Computed values

Q: What does r2SCAN+rVV10 give for the 8-cation-layer α-Al₂O₃(0001) slab (corundum, R3̄c) in vacuum (indexed with a = 4.8 Å, b = 4.8 Å, c = 13.0 Å, coverage of 1 HCl per 20 Å² on each surface) (remark: not checked against measurements; sensitive to the arrangement of H)?
A: The size of the vacuum-level shift from one face to the other is 0.00 eV and the ionisation energy change ΔIE from the bare film (bulk band-edge reference, two-face average) is 2.56 eV.